DFT results

PBEsol+DMFT gives a neutral S vacancy in CrNi3S4 (P-43m) (32-atom cell) a max. long-lived d moment (PM state) of 1.989 Bohr magnetons and a max. d-shell μ<sub>inst</sub> of 2.703 Bohr magnetons.

TASK predicts that the (110) surface of wolframite-type ScTaO4 (P2/c) (7.3 Å film) has a computed band-gap energy of 4.59 eV.